First-principles data

crystal & space group & system & theory & E$_{form}$ [eV/atom] \\
\hline
ZrSnTe & #129 & - & DFT (r2SCAN) & -0.78 \\
Ca$_6$Mg$_{20}$In$_3$H & #166 & NSP calculation & DFT (r2SCAN) & -0.17 \\
Hf$_5$InSb$_3$ & #193 & - & DFT (r2SCAN) & -0.49 \\
Mo4Ga2C3 & P-6m2 & - & DFT (r2SCAN) & -0.10 \\
Ca$_8$Ni$_{15}$SiO$_{24}$(O$_2$)$_8$ & #8 & - & r²SCAN+U & -1.45 \\
Ac$_2$Te$_3$O$_{12}$ & #15 & - & hybrid DFT (HSE06) & -1.70 \\
CaAl$_2$Te$_3$S & #160 & - & DFT (r2SCAN) & -1.08 \\
KBe$_6$I$_{13}$ & #148 & - & r²SCAN+rVV10 & -0.68 \\
Nb$_2$CoAl$_3$ & #63 & - & DFT (r2SCAN) & -0.47 \\
Ba$_2$HfNbC$_2$ON & #51 & - & DFT (r2SCAN) & -1.31 \\
TlCuZn$_{10}$S$_{12}$ & #143 & - & r²SCANh & -0.90 \\
YSF & P63/mmc & - & r²SCAN+rVV10 & -3.33 \\
Hg$_5$Ta$_2$Te$_2$S$_2$ & #164 & - & DFT (r2SCAN) & -0.41 \\
MgHgTe2 & R-3m & - & r²SCAN+rVV10 & -0.46 \\
TiV4O12 & P213 & - & r²SCAN+U & -2.44 \\
La2Zr3N4 & R-3m & - & DFT (r2SCAN) & -1.57 \\